## In$_2$PAs (R3m)
PBE+D3(BJ) results
remark: doubtful: the gap is so narrow that the bands may be crossed or inverted
calculated smallest direct gap: 0.025 eV

## In$_4$Al$_4$P$_4$Sb$_3$As (R3m)
HSE06@PBE results
calculated smallest direct gap: 0.792 eV